Simulation summary

Formula	Symmetry	Case	Theory	Remark	Result
Ni3Cu2Al	C2/m, no. 12	-	HISS	-	theoretical band gap E_g 0.0 eV
ordered Cd0.75Hg0.25S0.5Te0.5(11-20) surface	P3m1, no. 156	10.9 Å thick film	r2SCAN+D3(BJ)	-	CBM depth below vacuum 4.1 eV
ZrTiCu2Si4	P4mm	neutral Ti vacancy, 32-atom cell	DFT (r2SCAN)	-	N(E) within ~0.4 eV of E_F 0.393 states/eV per atom
HMnCl3	P-1	sheet, 2 layers	hybrid DFT (HSE06)	not the ground state	net magnetization 1.0 μB per atom
TaMoS2Te2	Pm, no. 6	neutral H at an interstitial site, vs. pure elements, 24 atoms/cell	PET-OMAD-S (machine-learned potential)	doubtful: it includes the strain energy of another functional's geometry	E_form -0.3 eV
MgNb2Ir2(100) surface	P4/mbm, no. 127	11.5 Å thick film	hybrid DFT (HSE06)	-	workfunction 4.0 eV
Mg13Mn(100) surface	C2/m, no. 12	12.3 Å thick film	DFT (r2SCAN)	not the ground state; doubtful	spin polarisation near the Fermi level 2.97 %
Sb2SSe2	R-3m	sheet, 1 layer	rev-vdW-DF2	-	CBM depth below vacuum 5.0 eV
dibismuth tetroxide(001) surface	C2/c, no. 15	11.9 Å thick film	DFT (r2SCAN)	-	E_surf 1.3 J m-2
NbAu2	P6/mmm, no. 191	Au-site Li, 1-in-18 replacement	hybrid DFT (HSE06)	-	substitution energy E_sub -0.3 eV
Ba2SrPd4Sn3	P-4m2, no. 115	neutral vacancy on the Sn sublattice (5-fold site), 30-site supercell	SG4	-	N(E) within ~0.4 eV of E_F 0.610 states/eV per atom
ZnBi2F8	C2/m, no. 12	F-site S (next to 1 Bi and 1 Zn), 1-in-32 replacement	r2SCAN+D4	-	theoretical energy separation between the highest filled and lowest empty states 1.628 eV
Sc5Sb3S	P6_3/mcm, no. 193	-	HSE03	-	N(E) within ~0.4 eV of E_F 0.582 states/eV per atom
SrMg2PtGa(100) surface	I4mm, no. 107	4.4 Å thick film	hybrid DFT (HSE06)	-	workfunction 2.8 eV
MgZn2WN4(100) surface	I-42m, no. 121	4.7 Å thick film	hybrid DFT (HSE06)	-	E_surf 2.1 J m-2
NbMo3W2CN5	Pm	-	hybrid DFT (HSE06)	-	theoretical band gap E_g 0.0 eV